- tetragonal Cd2Hg3Te5 [I-4m2, no. 119]: PET-OMat-S (machine-learned potential) energy of formation -0.3 eV/atom
- orthorhombic BaAu2Bi4 [Cmmm, no. 65]: rev-vdW-DF2 energy of formation -0.3 eV/atom
- hexagonal Hf3TiBi2As2 [P-6m2, no. 187]: HSE06 hybrid DFT (remark: doubtful: it includes the strain energy of another functional's geometry) energy of formation -0.7 eV/atom
- monoclinic LuMoO4 [C2/c, no. 15]: r2SCAN meta-GGA energy of formation -2.9 eV/atom
- RuCu3Al6 [P3m1]: DFT (PBEsol) energy of formation -0.3 eV/atom
- orthorhombic NbZrB2 [Amm2, no. 38]: DFT (PBEsol) energy of formation -0.8 eV/atom
- hexagonal Na3Ba3As2Bi [P-62m, no. 189]: DFT-LDA (remark: doubtful: it includes the strain energy of another functional's geometry) energy of formation -1.0 eV/atom
- tetragonal LaNd2SnO [P4/mmm, no. 123]: DFT (PBEsol) energy of formation -1.7 eV/atom
- monoclinic Co3PtGe4 [C2/m, no. 12]: SevenNet-0 (machine-learned potential) energy of formation -0.3 eV/atom
- orthorhombic MnFePt2Ni4 [Pmm2, no. 25]: r2SCAN-L (remark: doubtful: it includes the strain energy of another functional's geometry) energy of formation -0.2 eV/atom
- tetragonal VMoPt8 [P4/m, no. 83]: DFT (PBEsol) energy of formation -0.3 eV/atom
- trigonal Ga2AlN2P [P3m1, no. 156]: RPA@r2SCAN energy of formation -0.6 eV/atom
- hexagonal SrAu2 [P6/mmm, no. 191]: OFR2 energy of formation -0.7 eV/atom
- cubic Mn3Pt [Pm-3m, no. 221]: RPA@PBEsol (remark: not the ground state; doubtful: it includes the strain energy of another functional's geometry) energy of formation -0.1 eV/atom
- tetragonal LaPdSn2 [P4/nmm, no. 129]: r2SCAN meta-GGA energy of formation -0.7 eV/atom
- monoclinic Pd5In [C2/m, no. 12]: PET-OMat-S (machine-learned potential) energy of formation -0.3 eV/atom
- monoclinic Ti3Rh6Fe2Ir [C2/m, no. 12]: HSE06 hybrid DFT (remark: doubtful: the cell isn't fully relaxed) energy of formation -0.8 eV/atom
- rhombohedral Y3Mn3Zn2N2 [R-3m, no. 166]: r2SCAN meta-GGA energy of formation -0.5 eV/atom
- Mn3Ge [I4/mmm]: HSE06 hybrid DFT (remark: doubtful: it includes the strain energy of another functional's geometry) energy of formation 0.3 eV/atom
- monoclinic Pt2VTeSe5 [Cm, no. 8]: HSE06 hybrid DFT (remark: doubtful: it includes the strain energy of another functional's geometry) energy of formation -0.5 eV/atom
- tetragonal PbZnSe2 [P4/mmm, no. 123]: r2SCAN meta-GGA energy of formation -0.4 eV/atom
- tetragonal CdAu5P [P4/mmm, no. 123]: PET-OMat-S (machine-learned potential) energy of formation 0.0 eV/atom
- monoclinic Cs2KRbS6 [Cm, no. 8]: MS0 energy of formation -1.0 eV/atom
- orthorhombic Y4SiPTeSe [Imma, no. 74], C2/m ordered phase, 50% dissimilar pairs: DFT-LDA (remark: doubtful: it includes the strain energy of another functional's geometry) energy of formation -1.5 eV/atom
- Au4Zn5 [I4/mmm]: DFT (PBEsol) energy of formation -0.2 eV/atom
- monoclinic Ti2TaW6 [C2/m, no. 12]: r2SCAN-L (remark: doubtful: it includes the strain energy of another functional's geometry) energy of formation -0.1 eV/atom
- AuCuSnTe3 [P21/m]: DFT (PBEsol) energy of formation -0.1 eV/atom
- Sr2Cu2SnGe3 [Amm2]: DFT (PBEsol) energy of formation -0.5 eV/atom
- Ba2AgB2Se6 [C2/m]: r2SCAN meta-GGA energy of formation -1.0 eV/atom
- Y3Zn2Ga [P-3m1]: SevenNet-0 (machine-learned potential) energy of formation -0.5 eV/atom
- Na2BiSbO4 [C2]: DFT (PBEsol) energy of formation -1.5 eV/atom
- RuRh2Al3 [P-3m1]: DFT (PBEsol) energy of formation -1.0 eV/atom